[PBEsol+DMFT] ScTiO in P4/nmm, (110) surface, 4.4 Å film: max. long-lived d moment (PM state) = 0.159 μB, largest unscreened (instantaneous) d-shell local moment = 1.639 μB, effective mass enhancement = 1.144
[PBEsol+DMFT] MnAl₃ in P4₂/mnm, (100) facet, film 9.3 angstroms in thickness: max. long-lived d moment (PM state) = 3.475 μB, largest unscreened (instantaneous) d-shell local moment = 3.615 μB
[PBEsol+DMFT] Nb2CN in P63/mmc: max. long-lived d moment (PM state) = 0.041 μB, largest unscreened (instantaneous) d-shell local moment = 1.641 μB
[PBEsol+DMFT] La2Ni4AgSb3 in P-4m2: max. long-lived d moment (PM state) = 0.059 μB, largest unscreened (instantaneous) d-shell local moment = 0.956 μB, effective mass enhancement = 1.237
[PBEsol+DMFT] Sr₃NiPtO₆ in R-3c: max. long-lived d moment (PM state) = 1.911 μB, largest unscreened (instantaneous) d-shell local moment = 1.938 μB
[PBEsol+DMFT] pyrochlore Sc₂Mn₂O₇: max. long-lived d moment (PM state) = 2.961 μB, largest unscreened (instantaneous) d-shell local moment = 3.163 μB
[PBEsol+DMFT] MnPt₃O₆ in Cmmm, neutral oxygen vacancy (4-fold site), calculated in a cell of 30 atoms (remark: not the ground state): max. long-lived d moment (PM state) = 4.840 μB, largest unscreened (instantaneous) d-shell local moment = 4.856 μB
[PBEsol+DMFT] PtNiO₂, (11-20)-oriented film, about 7 Å thick, orientation given in the ordered crystal's axes, with mercury in place of the outermost nickel: max. long-lived d moment (PM state) = 0.978 μB, largest unscreened (instantaneous) d-shell local moment = 1.483 μB, effective mass enhancement = 2.748
[PBEsol+DMFT] Cr₂Co₅Ir in I4/mmm: max. long-lived d moment (PM state) = 1.077 μB, largest unscreened (instantaneous) d-shell local moment = 2.357 μB, effective mass enhancement = 1.929
[PBEsol+DMFT] La₂Ru₃Fe in R-3m, calcium substitutional on lanthanum, 1 out of 8: max. long-lived d moment (PM state) = 2.255 μB, largest unscreened (instantaneous) d-shell local moment = 2.606 μB
[PBEsol+DMFT] triclinic CuWO₄ in P-1, titanium substitutional on copper, 1 out of 4 (remark: not the ground state): max. long-lived d moment (PM state) = 0.929 μB, largest unscreened (instantaneous) d-shell local moment = 0.994 μB
[PBEsol+DMFT] TiAu, (100) film, about 14 Å thick, with Cu for the outermost Au: max. long-lived d moment (PM state) = 0.812 μB, largest unscreened (instantaneous) d-shell local moment = 1.833 μB, effective mass enhancement = 1.556
[PBEsol+DMFT] CaNiGa₆ in P4/mmm, zinc substitutional on gallium (5-fold site), 1 out of 24: max. long-lived d moment (PM state) = 0.030 μB, largest unscreened (instantaneous) d-shell local moment = 0.961 μB
[PBEsol+DMFT] Hf2TiV2Se10 in P-3m1: max. long-lived d moment (PM state) = 1.149 μB, largest unscreened (instantaneous) d-shell local moment = 2.066 μB
[PBEsol+DMFT] PtNiSb4 in P2/m, (110) surface, 6.3 Å film: max. long-lived d moment (PM state) = 0.000 μB, largest unscreened (instantaneous) d-shell local moment = 0.955 μB
[PBEsol+DMFT] Ag₃MnP₂O₈ in P-1, neutral phosphorus vacancy, calculated in a cell of 42 atoms: max. long-lived d moment (PM state) = 3.883 μB, largest unscreened (instantaneous) d-shell local moment = 3.978 μB
[PBEsol+DMFT] Fe3Ni in R-3m: max. long-lived d moment (PM state) = 2.048 μB, largest unscreened (instantaneous) d-shell local moment = 2.488 μB
[PBEsol+DMFT] NaFeGe₂O₆ pyroxene, (001) facet, film 7.9 angstroms in thickness (remark: not the ground state): max. long-lived d moment (PM state) = 4.772 μB, largest unscreened (instantaneous) d-shell local moment = 4.793 μB
[PBEsol+DMFT] CrPd₅Te in P4/mmm, neutral tellurium vacancy, calculated in a cell of 28 atoms (remark: not the ground state): max. long-lived d moment (PM state) = 4.391 μB, largest unscreened (instantaneous) d-shell local moment = 4.471 μB
[PBEsol+DMFT] Ir₂RhCo₃ in P3m1, (11-20) facet, film 3.9 angstroms in thickness: max. long-lived d moment (PM state) = 1.355 μB, largest unscreened (instantaneous) d-shell local moment = 1.816 μB, effective mass enhancement = 2.792
[PBEsol+DMFT] Ru₂O₅ in C2/c: max. long-lived d moment (PM state) = 0.313 μB, largest unscreened (instantaneous) d-shell local moment = 1.704 μB
[PBEsol+DMFT] LaCoC₂ in Amm2, nickel substitutional on cobalt, 1 out of 8: max. long-lived d moment (PM state) = 0.154 μB, largest unscreened (instantaneous) d-shell local moment = 1.445 μB
[PBEsol+DMFT] Ni₂AuSn₂Sb₂ in R-3m, (10-11) facet, film 7.3 angstroms in thickness: max. long-lived d moment (PM state) = 0.049 μB, largest unscreened (instantaneous) d-shell local moment = 0.955 μB, effective mass enhancement = 1.113
[PBEsol+DMFT] CoNiZnGe in F-43m, neutral germanium-on-cobalt antisite defect, calculated in a cell of 32 atoms: max. long-lived d moment (PM state) = 0.305 μB, largest unscreened (instantaneous) d-shell local moment = 1.350 μB